Simulation summary

| Compound | Symmetry | Theory | Remark | ΔHf [eV atom⁻¹] | expt. |
|---|---|---|---|---|---|
| TiNb2Sn | P42/mmc | vdW-DF3-opt1 | - | -0.2 | - |
| AgCuF3 | Pm-3m | DFT (PBEsol) | - | -1.2 | - |
| SrCaNI | P-6m2 | PET-OMat-S (machine-learned potential) | - | -1.2 | - |
| Ti2Ag3Al3 | Pmmm | DFT (PBEsol) | - | -0.2 | - |
| Y3Ga5O12 | Ia-3d | DFT (PBEsol) | - | -2.6 | - |
| OsCoSn4 | I422 | PET-OMat-S (machine-learned potential) | - | 0.0 | - |
| Cu3In2Sn | Amm2 | DFT (PBEsol) | - | 0.1 | - |
| NbTa4PtAl2 | Pm | DFT (PBEsol) | - | -0.3 | - |
| InAlPSb | P-4m2 | DFT (r2SCAN) | - | -0.3 | - |
| CaFePdSi2 | I-4m2 | DFT (r2SCAN) | - | -0.5 | - |
| H8Ni3P2O12 | P21/c | DFT (r2SCAN) | - | -1.5 | - |
| Fe3Se4 | Fd-3m | DFT (PBEsol) | not the ground state | -0.2 | Fe3Se4 (C2/m): formation enthalpy = -212.2 kJ/mol, or -0.3142 eV/atom |